DFT results

crystal & space group & case & method & remark & result \\
\hline
MgV4Pd2 & I4/mmm & - & r2SCAN+rVV10 & - & bulk modulus 144 GPa \\
Ca3DyAlTi3O12 & Pc & - & B3LYP & 4f moments left out & magnetization M 0.00 Bohr magnetons per atom \\
Na$_{15}$CaIn$_{4}$O$_{9}$F$_{11}$ & Pm & - & HSE06 & - & calculated SOC-corrected band gap 2.61 eV \\
Y$_{2}$Fe$_{3}$Si$_{4}$ & Ibam & - & r2SCAN & - & magnetization M 0.07 Bohr magnetons per atom \\
Pd$_{2}$O(SO$_{4}$) & P222 & - & r2SCAN+rVV10 & - & magnetization M 0.00 Bohr magnetons per atom \\
SrSbAs2 & C2/m & (001) surface & r2SCAN+rVV10 & - & E$_{surf}$ 0.47 J/m² \\
Ga$_{2}$Te$_{3}$ & Imm2 & - & r2SCAN & - & bulk modulus 26 GPa \\
Ag5TiS4 & P4/mmm & - & r2SCAN+rVV10 & - & mean atomic volume 20.2 A^3/atom \\
Sr$_{2}$MnN$_{3}$ & Cmcm & - & r2SCAN & not an altermagnet & degree of spin polarisation of a current flowing in the best direction 0.00 %; largest altermagnetic splitting between spin-up and spin-down bands 0.00 eV; average altermagnetic spin splitting 0.000 eV \\
Ni$_{3}$Sn$_{4}$ & C2/m & (5 1 0) surface, no spin & r2SCAN & - & E$_{surf}$ 1.05 J/m² \\
Mn2MoSi & Fm-3m & - & r2SCAN & - & shear modulus of elasticity 140 GPa; Young's modulus 362 GPa \\
MgNi$_{4}$S$_{5}$ & P$\bar{6}$m2 & - & r2SCAN+rVV10 & - & density ρ 4.79 g/cm3; energy relative to competing phases 16 meV atom⁻¹; atomisation energy per atom 4.41 eV per atom \\